Computed values

r2SCAN meta-GGA predicts that a Si dangling bond (backed by two N and one O) near the interface of SiO2 on Si3N4 (0.7 Å into the amorphous Si3N4 from interface 2, total charge +1, reaction: Si-H → bare Si + H on a nearby anion) (remark: one path at one site in one model; not checked against measurements) has an energy of the transition state relative to the neutral passivated site alone and a hole at the valence edge of amorphous Si3N4 of 2.18 eV and an energy of the final state relative to the neutral passivated site alone and a hole at the valence edge of amorphous Si3N4 of -0.20 eV.